niobium monophosphide (#109), suspended 0.66 nm diameter [110]-oriented nanowire, longitudinal transport at 300 K, one 10-atom Nb$_{5}$P$_{5}$ unit per period, from projections onto atom-centered spheres
functional: r2SCAN
remark: partly reconstructed from the ideal cut
relative contribution of under-coordinated atoms to the ballistic conductance: 86.0 %

moly disilicide (#139), freestanding 1.81-nm-thick (110)-oriented thin film, 8 atomic layers thick, [1$\bar{1}$$\bar{1}$] transport at 300 K, states projected onto atom-centered spheres
functional: r2SCAN
ballistic conductance projected onto layer 1 from the top (Mo + Si), normalized to the total: 33.5 %
ballistic conductance projected onto layer 2 from the top (Mo + Si), normalized to the total: 6.5 %
ballistic conductance projected onto layer 3 from the top (Mo + Si), normalized to the total: 5.5 %
ballistic conductance projected onto layer 4 from the top (Mo + Si), normalized to the total: 4.8 %
ballistic conductance projected onto layer 5 from the top (Mo + Si), normalized to the total: 4.8 %
ballistic conductance projected onto layer 6 from the top (Mo + Si), normalized to the total: 5.4 %

molybdenum (#229), freestanding 1.78-nm-thick (110)-oriented thin film, 8 atomic planes, ordered array of 7.1 N adatoms per nm² on the upper surface, at 300 K, current flow in the [1$\bar{1}$$\bar{1}$] direction, resolved by projecting onto atom-centered spheres
functional: r2SCAN
layer-resolved ballistic conductance fraction (layer 6 from the top): 11.5 %
layer-resolved ballistic conductance fraction (layer 7 from the top): 11.1 %
layer-resolved ballistic conductance fraction (layer 8 from the top): 21.1 %

iridium (#225), freestanding 3.11-nm-thick (111)-oriented thin film, 14 atomic planes, ordered array of 7.8 H adatoms per nm² on the upper surface, at 300 K, current flow in the [10$\bar{1}$] direction, resolved by projecting onto atom-centered spheres
functional: r2SCAN
layer-resolved ballistic conductance fraction (layer 12 from the top): 6.5 %
layer-resolved ballistic conductance fraction (layer 13 from the top): 7.9 %
layer-resolved ballistic conductance fraction (layer 14 from the top): 9.3 %

molybdenum monophosphide (#187), freestanding 0.84-nm-thick (10$\bar{1}$0)-oriented thin film, 6 atomic layers thick, different top and bottom surfaces, ordered adsorption of Cl (9.7 atoms/nm²) on the P-terminated top only, conduction along [0001] at 300 K, resolved by projecting onto atom-centered spheres
functional: r2SCAN
remark: the adsorbed atoms are so close that they probably repel and overlap
fraction of the ballistic conductance carried by the adsorbed Cl atoms: 1.3 %
relative contribution of atomic layer 1 from the top (phosphorus) to the ballistic conductance: 1.4 %
relative contribution of atomic layer 2 from the top (molybdenum) to the ballistic conductance: 37.5 %
relative contribution of atomic layer 3 from the top (phosphorus) to the ballistic conductance: 2.2 %
relative contribution of atomic layer 4 from the top (molybdenum) to the ballistic conductance: 15.4 %
relative contribution of atomic layer 5 from the top (phosphorus) to the ballistic conductance: 2.2 %

TaN (P-6m2), free-standing 0.75 nm diameter [2-1-10] nanowire, 12 atoms per repeat, as Ta6N6, 300 K, current along the wire, by projection on atomic spheres
functional: r2SCAN
remark: magnetic here, unlike the bulk, perhaps spuriously; functionals differ widely on its moments
relative contribution of under-coordinated atoms to the ballistic conductance: 85.0 %

ruthenium metal (#194), freestanding 3.05-nm-thick (10$\bar{1}$0)-oriented thin film, film of 26 atomic layers, two Ru-terminated surfaces cut 0.78 Å above the underlying layer, conduction along [1$\bar{2}$10] at 300 K, site-projected using atomic spheres
functional: r2SCAN
remark: magnetic here, unlike the bulk, perhaps spuriously; functionals differ widely on its moments
layer-resolved ballistic conductance fraction (layer 1 from the top): 5.2 %
layer-resolved ballistic conductance fraction (layer 2 from the top): 4.9 %
layer-resolved ballistic conductance fraction (layer 3 from the top): 4.3 %
layer-resolved ballistic conductance fraction (layer 4 from the top): 3.6 %
layer-resolved ballistic conductance fraction (layer 5 from the top): 3.7 %
layer-resolved ballistic conductance fraction (layer 6 from the top): 3.9 %

osmium (#194), freestanding 0.65-nm-thick (0001)-oriented thin film, 3 atomic layers thick, [11$\bar{2}$0] transport at 300 K, states projected onto atom-centered spheres
functional: r2SCAN
layer-resolved ballistic conductance fraction (layer 1 from the top): 38.2 %
layer-resolved ballistic conductance fraction (layer 2 from the top): 23.6 %

elemental silver (#225), freestanding 0.71-nm-thick (111)-oriented thin film, 3 atomic layers thick, [10$\bar{1}$] transport at 300 K, states projected onto atom-centered spheres
functional: r2SCAN
layer-resolved ballistic conductance fraction (layer 1 from the top): 33.8 %
layer-resolved ballistic conductance fraction (layer 2 from the top): 32.3 %

PtAl (#198), freestanding 1.03-nm-thick (110)-oriented thin film, 18 atomic planes, top and bottom Al-terminated, each 0.65 Å from the next Al/Pt plane as cut, 300 K, [001] transport direction, from projections on atom-centered spheres
functional: r2SCAN
relative contribution of atomic layer 7 from the top (aluminum) to the ballistic conductance: 0.7 %
ballistic conductance projected onto layer 8 from the top (Al + Pt), normalized to the total: 6.8 %
relative contribution of atomic layer 9 from the top (platinum) to the ballistic conductance: 7.7 %
relative contribution of atomic layer 10 from the top (platinum) to the ballistic conductance: 7.5 %
ballistic conductance projected onto layer 11 from the top (Al + Pt), normalized to the total: 6.7 %
relative contribution of atomic layer 12 from the top (aluminum) to the ballistic conductance: 0.7 %

nickel disilicide (#225), freestanding 1.24-nm-thick (111)-oriented thin film, 12 atomic layers thick, terminated on each side by Si 0.78 Å above the next Ni plane before relaxation, ordered top-side O adsorption at 8×10¹⁴ atoms/cm², [10$\bar{1}$] transport at 300 K, resolved by projection onto atom-centered spheres
functional: r2SCAN
relative contribution of atomic layer 12 from the top (silicon) to the ballistic conductance: 7.7 %

copper dialuminide (#140), freestanding 1.84-nm-thick (110)-oriented thin film, 17-layer slab, Al-terminated on both sides, outermost Al–Al interlayer spacing 1.35 Å before relaxation, ordered F adlayer on the top surface at 4.9 atoms/nm², transport along [001] at 300 K, projected onto atomic spheres
functional: r2SCAN
relative contribution of atomic layer 12 from the top (aluminum) to the ballistic conductance: 2.9 %
relative contribution of atomic layer 13 from the top (aluminum) to the ballistic conductance: 5.7 %
relative contribution of atomic layer 14 from the top (aluminum) to the ballistic conductance: 2.5 %
relative contribution of atomic layer 15 from the top (copper) to the ballistic conductance: 14.2 %
relative contribution of atomic layer 16 from the top (aluminum) to the ballistic conductance: 2.4 %
relative contribution of atomic layer 17 from the top (aluminum) to the ballistic conductance: 5.9 %

metallic rhodium (#225), freestanding 1.14-nm-thick (100)-oriented thin film, 6 atomic planes, ordered array of 6.9 H adatoms per nm² on the upper surface, at 300 K, current flow in the [011] direction, resolved by projecting onto atom-centered spheres
functional: r2SCAN
layer-resolved ballistic conductance fraction (layer 6 from the top): 17.9 %

cobalt metal (#194), freestanding 0.99-nm-thick (0001)-oriented thin film, 5 atomic layers thick, [11$\bar{2}$0] transport at 300 K, states projected onto atom-centered spheres
functional: PBEsol
remark: a lower magnetic state may have been missed
layer-resolved ballistic conductance fraction (layer 1 from the top): 22.2 %
layer-resolved ballistic conductance fraction (layer 2 from the top): 15.9 %
layer-resolved ballistic conductance fraction (layer 3 from the top): 23.5 %
layer-resolved ballistic conductance fraction (layer 4 from the top): 15.9 %
layer-resolved ballistic conductance fraction (layer 5 from the top): 22.3 %

nickel monoaluminide (#221), freestanding 3.04-nm-thick (110)-oriented thin film, 15 atomic planes, ordered array of 8.6 F adatoms per nm² on the upper surface, at 300 K, current flow in the [001] direction, resolved by projecting onto atom-centered spheres
functional: r2SCAN
ballistic conductance projected onto layer 12 from the top (Al + Ni), normalized to the total: 6.5 %
ballistic conductance projected onto layer 13 from the top (Al + Ni), normalized to the total: 7.1 %
ballistic conductance projected onto layer 14 from the top (Al + Ni), normalized to the total: 7.1 %
ballistic conductance projected onto layer 15 from the top (Al + Ni), normalized to the total: 8.1 %

copper (#225), freestanding 1.79-nm-thick (100)-oriented thin film, 10 atomic layers thick, [011] transport at 300 K, states projected onto atom-centered spheres
functional: r2SCAN
layer-resolved ballistic conductance fraction (layer 1 from the top): 9.3 %
layer-resolved ballistic conductance fraction (layer 2 from the top): 9.9 %
layer-resolved ballistic conductance fraction (layer 3 from the top): 10.2 %
layer-resolved ballistic conductance fraction (layer 4 from the top): 10.4 %
layer-resolved ballistic conductance fraction (layer 5 from the top): 10.2 %